DFT results

Calculations on an Al atom (in C4H10AlO; bonded to O and C, and to 2 O of the surface) of the adsorbed product of the step O-H* + AlMe2(OiPr) → O-AlMe(OiPr)* + CH4 on hydroxyl-covered (0001) face of alpha-Al2O3 bearing 15.3 bridged OH groups per square nanometre (coverage 0.73 per nm²) with PBEsol ΔSCF on r2SCAN+rVV10 geometries (remark: not checked against measurements; the product may have lower forms) yield an Al 2p3/2 CLS (ref. Al bonded to O and 2 C in gas-phase DMAI) of -2.12 eV.